Calculations on AuCu3-type YPt3 with r²SCAN, for the best-conducting or the mean polarisation yield a ħω_p of the lowest plasmon (most conductive polarisation or polarisation average) of 12.98 eV.
With r²SCAN+rVV10, we obtain for K2Sn2O3 [#199] a highest hole effective mass in any crystal direction of 0.25 m_e, a splitting between the top two valence bands at the VBM of 2.32 eV, a minimum CB to CB+1 separation ΔE_min around the CBM of 0.00 eV and a minimum splitting between the top two valence bands near the VBM of 2.17 eV.
With DFT (PBE), we obtain for BiPdTe3 [R3m] a volume per atom of 28.8 Å3/atom.
With DFT (PBEsol), we obtain for Rh2ZrGa [#139] an ω_log of 13.4 meV and an electron–phonon coupling constant times mean square phonon energy of 67 meV².